Relaxed structures from a DFT study of the gas-phase protolysis Rh(EtCp)(cod) + CH3OH → Rh(CH3O)(cod) + EtCpH; EtCpH: 1-ethylcyclopentadiene, cod: 1,5-cyclooctadiene

They can include metastable forms and fragments. Learned potentials proposed many of the starting structures.

The products' complex (16 C, 25 H, 1 O and 1 Rh atoms, singlet), relaxed in ωB97X-D3(BJ):
43
pbc="F F F"
Rh 0.928 -0.475 -0.563
C -3.234 0.038 3.538
H -3.986 0.625 4.087
H -3.19 -0.964 3.994
H -3.587 -0.079 2.501
C -1.871 0.721 3.577
H -1.95 1.739 3.153
H -1.551 0.868 4.625
C -0.786 -0.015 2.843
C -0.864 -1.189 2.179
H -1.751 -1.818 2.084
C 0.443 -1.501 1.57
H 0.712 -2.452 1.104
C 1.324 -0.495 1.866
H 2.396 -0.526 1.674
C 0.627 0.511 2.741
H 1.108 0.517 3.737
C -1.135 -0.119 -0.916
H -1.707 -0.746 -0.224
C -0.534 1.027 -0.366
H -0.718 1.199 0.699
C -0.132 2.268 -1.139
H 0.528 2.863 -0.486
H -1.012 2.905 -1.351
C 0.622 1.928 -2.434
H 1.3 2.755 -2.697
H -0.074 1.829 -3.279
C 1.431 0.648 -2.285
H 2.517 0.778 -2.207
C 0.969 -0.62 -2.667
H 1.72 -1.379 -2.9
C -0.414 -0.917 -3.211
H -0.48 -0.625 -4.276
H -0.547 -2.01 -3.182
C -1.525 -0.251 -2.384
H -1.776 0.741 -2.791
H -2.447 -0.846 -2.462
C 3.603 -1.696 -1.329
H 3.322 -2.521 -2.021
H 3.848 -0.816 -1.963
H 4.55 -2.003 -0.843
O 2.639 -1.444 -0.362
H 0.683 1.547 2.366
